First-principles data

PBEsol ΔSCF on r2SCAN+rVV10 geometries gives a surface Ta atom (bonded to H and 10 Ta, and to P of the adsorbate; 0.1 Å above the adsorbate-free surface's top heavy atom; Ta-Ta 2.78 to 3.55 Å, Ta-adsorbate P 2.43 Å; one of 2 alike) beside reacted PH3 (split into P (on Ta) and 3 × H (on Ta)) on pristine Ta(110) (adsorption density 0.81 nm⁻²) (remark: its lab check passed, but had no case like this; other products may be lower) a Ta 4f7/2 core-level binding energy relative to E_F (calibrated against one experimental peak) of 21.90 eV and a ΔE_B(Ta 4f7/2) relative to the substrate line of 0.33 eV.